First-principles data

formula	space group	functional	density ρ [g/cc]	signed distance to the hull of all other phases (positive above) [meV atom⁻¹]	cohesive energy per atom [eV/atom]	density of states at the Fermi energy [per eV per atom]
Li3Y2MnAs4	P-3m1, no. 164	PBE	4.48	65	3.80	0.26